First-principles data

formula & space group & case & method & remark & result \\
\hline
Si0.5Ge0.5(100), with OH on each dimer's Si and H on its Ge, on alternate sides of the row & - & recoil ejection of Si(OH) from the surface, kick along the outward normal to the group Si(OH) as a whole, which has 2 Si-Ge and 1 Si-Si bonds to the surface and whose Si lies 2.13 Å below the highest atom, 1.22 nm² cell at 0 K, one trajectory after a recoil of 8.098 eV & r2SCAN molecular dynamics & - & largest displacement in the slab (as the Si(OH) comes clear) 1.28 Å \\
clean (111)-oriented Cu$_{2}$O surface & - & C atom (bonded to O and 2 C, and to O of the surface) of intact adsorbed hexafluoroacetylacetone (enol), adsorption density 0.81 nm⁻² & r2SCAN ΔSCF on r2SCAN+rVV10 geometries & its lab check passed, but had no case like this; another termination may be more stable; the surface is metastable, as it has a lower form; includes a rearrangement of the slab; at best metastable, as a reacted form is lower; less sure, as electrons probably drifted into a level that the hole pulls down & core-level C 1s binding energy (from the vacuum level of the adsorbate-free surface, calibrated to one measured line) 293.37 eV \\
molybdenite (molybdenum disulfide) & P6$_{3}$/mmc & C atom occupying a S lattice site next to a C atom occupying a S lattice site, 2H polytype, at the measured lattice, charge 0, D3h symmetry, local vibrational mode: the highest of 5, shared by the defect's C and C & r2SCAN & - & isotope shift of the harmonic wavenumber (¹³C in place of ¹²C at both of the defect's C) -26.3 cm-1 \\
the gas-phase protolysis SiH2(N(CH3)2)(NH2) + NH3 → SiH(N(CH3)2)(NH2)2 + H2 & - & - & PBE0-D3(BJ)//ωB97X-D3(BJ) & - & reaction enthalpy at 298 K -56.6 kJ/mol \\
B4 zinc oxide & - & Si atom occupying a Zn lattice site next to an Ag atom occupying a Zn lattice site, charge +1, C1 symmetry, local vibrational mode: the 2nd highest of 5 & r2SCAN & - & share of the mode's kinetic energy (on the defect's Si) 0.43; share of the mode's kinetic energy (on an O 1.67 Å from the defect's Si) 0.30; share of the mode's kinetic energy (on an O 1.66 Å from the defect's Si) 0.23; angle of the motion from the c axis (for the defect's Si) 90 degrees \\
amorphous Ga-Zn oxide (Ga:Zn = 5:1) & - & O atom (bonded to 3 Ga and 1 Zn; 2.95 Å from the defect) at an O vacancy holding one H (charge -1; as H on metal; the missing O was bonded to 3 Ga; nearest metals Ga at 1.9 Å, Ga at 2.0 Å, Ga at 2.5 Å, Ga at 2.9 Å and Zn at 3.0 Å) & r2SCAN & such values missed their lab check; a learned potential made the glass; metals trap two of the electrons; includes a lasting rearrangement of the glass & quadrupole coupling C_Q of ¹⁷O 3.42 MHz; field-gradient asymmetry η 0.70 \\
Q³ α-cristobalite SiO$_{2}$(101) surface (4.9 SiOH nm⁻²) & - & band of the O-H stretch of OH bonded to Si (one mode per cell) at the reacting site before the step O-Ru(C5H5)* + HCOOH → O-Ru(O2CH)* + CpH (earlier: RuCp2 binds at O-H and loses Cp as CpH), lateral cell size 1.6 nm² & rev-vdW-DF2 & such values missed their lab check in r2SCAN+rVV10 & harmonic wavenumber 3631 cm-1 \\
AlN(0001) with 75% F coverage relative to the top-layer Al sites & - & surface F atom (bonded to Al; 0.1 Å below the adsorbate-free surface's top heavy atom; one of 2 alike) beside intact adsorbed CO, adsorption density 1.00 nm⁻² & PBEsol ΔSCF on r2SCAN+rVV10 geometries & its lab check passed, but had no case like this; the slab has an unscreened polarization field; the slab's own field lowers the top's lines by roughly 0.55 eV against the substrate's; a bond of the surface opens & core-level F 1s binding energy (from the vacuum level of the adsorbate-free surface, calibrated to one measured line) 690.50 eV \\